Ne–Rh pair (neutral atoms, isolated), lowest electronic state found, relative to the separated-atom limit
functional: scalar-relativistic ωB97M-V
remark: not checked against measurements
interaction energy at a separation of 0.5 Å: 891.4 eV
interaction energy at a separation of 0.6 Å: 486.6 eV
interaction energy at a separation of 0.7 Å: 282.6 eV
interaction energy at a separation of 0.8 Å: 173.5 eV
interaction energy at a separation of 0.9 Å: 110.1 eV
interaction energy at a separation of 1 Å: 70.60 eV

beta-Ga2O3, Zn(Ga), charge -1, on the Ga site with 6 O at 1.94 to 2.07 Å, atom: O with 2 Ga at 1.81 to 1.90 Å and 1 Zn at 2.03 Å, 2.0 Å from the defect
functional: HSE06 ΔSCF on r²SCAN geometries
remark: such values missed their lab check
O 1s XPS chemical shift vs. the equivalent site in the defect-free crystal: -0.86 eV
ΔE_B(O 1s) relative to the perfect-crystal O site average: -1.09 eV

hydroxylated α-Al2O3(0001) with 15.3 bridging OH/nm², reaction O-AlMe(OiPr)* + O3 → O-Al(OiPr)(OOOMe)* (oxidant's insertion; following O-H* + AlMe2(OiPr) → O-AlMe(OiPr)* + CH4; the grafted Al is bonded to one O and one OH of the surface), surface cell area 1.37 nm²
functional: r²SCAN+rVV10
Al–O distance for the bond formed in the reaction, in the product: 1.86 Å
C–O distance for the bond formed in the reaction, in the product: 1.43 Å

bare Ru(0001), N atom (bonded to H and 2 C, and to Ru of the surface) of intact adsorbed HNMe2, coverage 0.99 per nm²
functional: RPBE ΔSCF on r²SCAN+rVV10 geometries
remark: its lab check passed, but had no case like this
N 1s binding energy (referenced to the Fermi level, calibrated to one measured line): 399.91 eV

gaseous Si(NCO)⁻, triplet, anion of: (isocyanato)silicon
functional: ωB97M-V//ωB97X-D3(BJ)
remark: the singlet is spin-contaminated, so the true gap is probably about twice this
singlet energy relative to the triplet (without ZPE): 0.26 eV

amorphous indium gallium oxide with an atomic In:Ga ratio of 1:1, O atom (bonded to 3 In and 1 Ga at 1.84 to 2.30 Å), quenched structure 1, no defects
functional: r²SCAN with semicore states
remark: such values missed their lab check; a learned potential made the glass
¹⁷O quadrupole coupling constant (C_Q): -2.97 MHz

InGaZnO4 (space group P2/m), (V(Zn)–W(In)) defect complex, row-type Ga/Zn arrangement, defect charge +2, spin state 1/2, In position with CN = 6 (O ligands, mean distance 2.19 Å), roughly C1-symmetric
functional: DD-PBE0 on HSE06 geometries
remark: not fully relaxed
net spin magnetization summed over all Ga sites: -0.01 electrons
net spin magnetization summed over all In sites: 0.00 electrons
net spin magnetization summed over all O sites: 1.01 electrons
net spin magnetization summed over all W sites: 0.00 electrons
net spin magnetization summed over all Zn sites: 0.00 electrons

aqueous cleavage of the Ge-S bond of Ge(OH)3-SGeH3 (a cluster model of sulfur-passivated germanium) by F⁻, 3 extra explicit H2O, [etchant] = 1 M, associative pathway
functional: ωB97M-V/SMD//B3LYP-D4
remark: this method missed its lab check
electronic part (gas phase) of the Gibbs activation barrier at 25 °C: -153.8 kJ mol⁻¹
continuum solvation contribution to ΔG‡ at 25 °C: 124.2 kJ mol⁻¹
zero-point energy contribution to the Gibbs free energy of activation at 25 °C: 14.3 kJ mol⁻¹
thermal enthalpy correction to ΔG‡ (excluding ZPE) at 25 °C: -5.8 kJ mol⁻¹
−TΔS‡ at 25 °C: 68.0 kJ mol⁻¹